Simulation summary

crystal & space group & functional & result \\
\hline
SnCs$_{2}$IBr$_{5}$ & I4mm, No. 107 & r2SCAN+rVV10 & cesium 5p occupation number per atom 6.0; occupied Cs 5p band center relative to the valence band maximum -6.86 eV; tin 5s occupation number per atom 1.2; occupied Sn 5s band center relative to the valence band maximum -7.49 eV; tin 5p occupation number per atom 1.9; iodine 5p occupation number per atom 5.3 \\
ZrTiPdAu intermetallic & P4mm, No. 99 & DFT (r2SCAN) & gold 5d occupation number per atom 9.6; mean energy of the filled gold 5d states measured from the Fermi level -5.11 eV \\
MoIr$_{3}$Al$_{2}$ intermetallic & P4/mmm, No. 123 & DFT (r2SCAN) & molybdenum 4d occupation number per atom 5.1; mean energy of the filled molybdenum 4d states measured from the Fermi level -3.23 eV; iridium 5d occupation number per atom 8.1; mean energy of the filled iridium 5d states measured from the Fermi level -3.84 eV; aluminum 3p occupation number per atom 2.2; mean energy of the filled aluminum 3p states measured from the Fermi level -5.36 eV \\
La$_{2}$Pt$_{6}$Sn intermetallic & C2/m, No. 12 & DFT (r2SCAN) & tin 5s occupation number per atom 1.3; mean energy of the filled tin 5s states measured from the Fermi level -8.70 eV; tin 5p occupation number per atom 2.6; mean energy of the filled tin 5p states measured from the Fermi level -4.11 eV \\